According to B2GP-PLYP-D3(BJ)//ωB97X-D3(BJ), the gas-phase dissociative electron attachment e⁻ + Co(allyl)(CO) → Co(CO) + allyl⁻ (remark: not checked against measurements) has a thermodynamic threshold (T = 0 K) of 2.46 eV.